{"formula": "Ni3B/Si(111)", "xc": "r²SCAN with HSE06 band edges", "remark": "this method failed its lab check", "Schottky barrier to the conduction band [eV]": 0.65, "Schottky barrier to the valence band [eV]": 0.47}
{"formula": "TiN/Si(110)", "xc": "r²SCAN with HSE06 band edges", "remark": "this method failed its lab check", "Schottky barrier to the conduction band [eV]": 0.42, "Schottky barrier to the valence band [eV]": 0.70, "experiment": "TiN on Si: Schottky barrier for electrons = 0.49 eV ((100) face, n-type, I-V), Schottky barrier for holes = 0.57 eV ((111) face, p-type, I-V)"}
{"formula": "HfC/GaN(000-1)", "xc": "r²SCAN with HSE06 band edges", "remark": "this method failed its lab check", "Schottky barrier to the conduction band [eV]": 2.45, "Schottky barrier to the valence band [eV]": 0.70}
{"formula": "a-Ti0.6Zr0.4O2 on MoTe2 monolayer", "xc": "r²SCAN with hybrid band edges", "remark": "a learned potential made the glass; this method failed its lab check", "conduction band offset (CBO, barrier for electrons) [eV]": 0.27, "valence band offset (VBO, barrier for holes) [eV]": 3.325}
{"formula": "P-6m2 WC(11-20) on R-3 CaPtF6(01-12)", "xc": "r²SCAN+rVV10 with HSE06 band edges", "remark": "this method failed a lab check: a barrier's change between two metals on one substrate", "Schottky barrier to the conduction band [eV]": 1.03, "Schottky barrier to the valence band [eV]": 3.62}
{"formula": "W(111) [Im-3m] deposited on FeBO3(0001) [R-3c]", "xc": "r²SCAN+rVV10 with HSE06 band edges", "remark": "this method failed a lab check: a barrier's change between two metals on one substrate", "Schottky barrier to the conduction band [eV]": 1.01, "Schottky barrier to the valence band [eV]": 2.72}
{"formula": "Ti2AlN(0001) [P6_3/mmc] deposited on HfZrO4(001) [P-1] [baddeleyite (001)]", "xc": "r²SCAN+rVV10 with HSE06 band edges", "remark": "this method failed a lab check: a barrier's change between two metals on one substrate", "Schottky barrier to the conduction band [eV]": 0.74, "Schottky barrier to the valence band [eV]": 4.63}
{"formula": "HfB2(10-11) [P6/mmm] deposited on BaSi2O5(100) [Pnma]", "xc": "r²SCAN+rVV10 with HSE06 band edges", "remark": "this method failed a lab check: a barrier's change between two metals on one substrate", "Schottky barrier to the conduction band [eV]": 1.72, "Schottky barrier to the valence band [eV]": 4.96}
{"formula": "NbAs2(001) [C2/m] deposited on MgBe2N2(10-11) [P-3m1]", "xc": "r²SCAN+rVV10 with HSE06 band edges", "remark": "this method failed a lab check: a barrier's change between two metals on one substrate", "Schottky barrier to the conduction band [eV]": 3.38, "Schottky barrier to the valence band [eV]": 2.05}
{"formula": "Re2P/GaSb(110)", "xc": "r²SCAN with HSE06 band edges", "remark": "this method failed its lab check", "Schottky barrier to the conduction band [eV]": 0.31, "Schottky barrier to the valence band [eV]": 0.22}
{"formula": "amorphous Nb0.9Sr0.1O2.35 on GaN", "xc": "r²SCAN with hybrid band edges", "remark": "a learned potential made the glass; this method failed a lab check: barrier for electrons", "conduction band offset (CBO, barrier for electrons) [eV]": 0.774}
{"formula": "Pd(100)/PdSe2 monolayer junction", "xc": "r²SCAN+rVV10 with HSE06 band edges", "remark": "this method failed a lab check: a barrier's change between two contacts, against spectra", "Schottky barrier to the conduction band [eV]": 0.964, "Schottky barrier to the valence band [eV]": 1.281}
{"formula": "ThN(111) [Fm-3m] deposited on YOF(0001) [R-3m]", "xc": "r²SCAN+rVV10 with HSE06 band edges", "remark": "this method failed a lab check: a barrier's change between two metals on one substrate", "Schottky barrier to the conduction band [eV]": 3.22, "Schottky barrier to the valence band [eV]": 3.44}
{"formula": "YPt2/AlGaAs2(110)", "xc": "r²SCAN with HSE06 band edges", "remark": "this method failed its lab check", "Schottky barrier to the conduction band [eV]": 0.91, "Schottky barrier to the valence band [eV]": 0.83}
{"formula": "Nb(100) [Im-3m] deposited on Mg3NF3(100) [Pm-3m]", "xc": "r²SCAN+rVV10 with HSE06 band edges", "remark": "this method failed a lab check: a barrier's change between two metals on one substrate", "Schottky barrier to the conduction band [eV]": 1.60, "Schottky barrier to the valence band [eV]": 3.88}
{"formula": "Cr3Si/GaN(10-10)", "xc": "r²SCAN with HSE06 band edges", "remark": "this method failed its lab check", "Schottky barrier to the conduction band [eV]": 0.57, "Schottky barrier to the valence band [eV]": 2.59}
{"formula": "ZrSi2/diamond(001)", "xc": "r²SCAN with HSE06 band edges", "remark": "this method failed its lab check", "Schottky barrier to the conduction band [eV]": 3.57, "Schottky barrier to the valence band [eV]": 1.72}
{"formula": "MoB/GaAs(001)", "xc": "r²SCAN with HSE06 band edges", "remark": "this method failed its lab check", "Schottky barrier to the conduction band [eV]": 0.67, "Schottky barrier to the valence band [eV]": 0.55}
{"formula": "Pd(111)/BeAl2O4(101) interface", "xc": "r²SCAN+rVV10 with HSE06 band edges", "Schottky barrier to the conduction band [eV]": 5.12}
{"formula": "Ti5Si3/AlAs(001)", "xc": "r²SCAN with HSE06 band edges", "remark": "this method failed a lab check: a barrier's change between two contacts on one III–V crystal; this method failed a lab check: a barrier's change between two nitrides or other such compounds on Si or Ge", "Schottky barrier to the conduction band [eV]": 0.92, "Schottky barrier to the valence band [eV]": 1.08}
{"formula": "amorphous Be0.6Ta0.4O1.6 on 4H-SiC", "xc": "r²SCAN with hybrid band edges", "remark": "a learned potential made the glass; this method failed a lab check: barrier for electrons", "conduction band offset (CBO, barrier for electrons) [eV]": 0.397}
{"formula": "WSi2/Si(001), with interfacial Ca", "xc": "r²SCAN with HSE06 band edges", "remark": "this method failed its lab check", "Schottky barrier to the conduction band [eV]": 0.32, "Schottky barrier to the valence band [eV]": 0.80}
{"formula": "Au(111) [Fm-3m] deposited on LaAlO3(11-20) [R-3c]", "xc": "r²SCAN+rVV10 with HSE06 band edges", "remark": "this method failed a lab check: a barrier's change between two metals on one substrate", "Schottky barrier to the conduction band [eV]": 2.04, "Schottky barrier to the valence band [eV]": 3.21}
{"formula": "IrSn2/AlN(10-10)", "xc": "r²SCAN with HSE06 band edges", "remark": "this method failed its lab check", "Schottky barrier to the conduction band [eV]": 2.64, "Schottky barrier to the valence band [eV]": 2.97}
{"formula": "CoSi/Si(001), with interfacial P", "xc": "r²SCAN with HSE06 band edges", "remark": "this method failed its lab check", "Schottky barrier to the conduction band [eV]": 0.52, "Schottky barrier to the valence band [eV]": 0.60}
{"formula": "PrMg(110) [Pm-3m] deposited on In6S7(101) [P2_1/m]", "xc": "r²SCAN+rVV10 with HSE06 band edges", "remark": "this method failed a lab check: a barrier's change between two metals on one substrate; 4f levels left out", "Schottky barrier to the conduction band [eV]": -0.09, "Schottky barrier to the valence band [eV]": 0.80}
{"formula": "MoGe2(001) [Pnma] deposited on 6H SiC(0001)B", "xc": "r²SCAN+rVV10 with HSE06 band edges", "remark": "this method failed a lab check: a barrier's change between two metals on one substrate", "Schottky barrier to the conduction band [eV]": 1.94, "Schottky barrier to the valence band [eV]": 0.97}
{"formula": "Zr2Rh/InGaAs2(001)", "xc": "r²SCAN with HSE06 band edges", "remark": "this method failed its lab check", "Schottky barrier to the conduction band [eV]": -0.21, "Schottky barrier to the valence band [eV]": 0.73}
{"formula": "germanium impurity on the Si site at the C49 TiSi2(021)/Si(110) interface", "case": "impurity sheet density 1.19×10¹⁴ cm⁻²", "xc": "DFT-HSE06", "remark": "an idealized interface; the same calculation in r2SCAN failed its lab check", "Schottky barrier height for electrons [eV]": 0.55, "hole Schottky barrier height [eV]": 0.60}
{"formula": "TiAl on α-Ga2O3(0001)", "xc": "r²SCAN with HSE06 band edges", "remark": "this method failed its lab check", "Schottky barrier to the conduction band [eV]": 0.09, "Schottky barrier to the valence band [eV]": 4.54}
{"formula": "SrNb4O6(001) [P4/mmm] deposited on InGaAs2(001) [P-4m2] [zincblende (100)]", "xc": "r²SCAN+rVV10 with HSE06 band edges", "remark": "this method failed a lab check: a barrier's change between two metals on one substrate", "Schottky barrier to the conduction band [eV]": -0.30, "Schottky barrier to the valence band [eV]": 0.86}
{"formula": "Cmcm ScSi(010) on Pnma Rb2ZnCl4(001)", "xc": "r²SCAN+rVV10 with HSE06 band edges", "remark": "this method failed a lab check: a barrier's change between two metals on one substrate", "Schottky barrier to the conduction band [eV]": -0.01, "Schottky barrier to the valence band [eV]": 5.97}